Computed values

DFT-r2SCAN gives the (0001) surface of intermetallic Y2CoRu3 (space group R-3m) (top layer half a plane of Co, then Y) an azimuthally averaged tensile surface stress of 3.2 N/m.
DFT-r2SCAN gives the (010) surface of ordered Ba0.75Ca0.25O (space group Amm2) (top layer half a plane of Ba, then O) an azimuthally averaged tensile surface stress of 0.6 N/m.
r2SCAN+rVV10 gives the (100) surface of thallium mercury sulfide (Tl2Hg3S4) (space group C2/c) (top layer TlS, then S) an azimuthally averaged tensile surface stress of 0.3 N/m.
DFT-r2SCAN predicts that the (10-11) surface of strontium manganese nitride (Sr3MnN3) (space group P6_3/m) (top layer Sr, then SrN) has an azimuthally averaged tensile surface stress of -0.1 N/m.
r2SCAN+rVV10 gives the (11-2) surface of MnPS3 (space group C2/m) (top layer S (out of PS), then S, Mn, P (out of PS) and S) an azimuthally averaged tensile surface stress of 0.2 N/m.
DFT-r2SCAN predicts that the (10-11) surface of intermetallic Sr2LaMg9 (space group R-3m) (top layer half a plane of La, then Mg) has an azimuthally averaged tensile surface stress of 0.4 N/m.
DFT-r2SCAN gives the (010) surface of intermetallic Y3Cu2 (space group Cmmm) (top layer half a plane of Y, then Y and Cu) an azimuthally averaged tensile surface stress of 1.1 N/m.
DFT-r2SCAN predicts that the (001) surface of calcium platinum silicide (CaPtSi) (space group P2_1/c) (top layer Si, then Ca) has an azimuthally averaged tensile surface stress of 1.8 N/m.